Simulation summary

| Crystal | Space group | Case | Functional | Remark | Result |
|---|---|---|---|---|---|
| BaHfAl4 | F-43m | - | LAK | - | electronic DOS in a window of about ±0.2 eV centered on the Fermi energy 0.659 states/eV per atom |
| TaMoS₂Se₂ | P3m1 | - | SCAN | - | electronic DOS in a window of about ±0.2 eV centered on the Fermi energy 0.414 states/eV per atom |
| In₂NSe | R3̄m | at the lattice parameters of In₂NTe | DFT (PBE) | - | electronic DOS in a window of about ±0.2 eV centered on the Fermi energy 0.286 states/eV per atom; Fermi-surface average of vF 8.485 10⁵ m/s |
| ferric niobate | Cmmm | - | PW91 | not the ground state; doubtful | electronic DOS in a window of about ±0.2 eV centered on the Fermi energy 0.233 states/eV per atom; spin polarization near the Fermi level -30.25 % |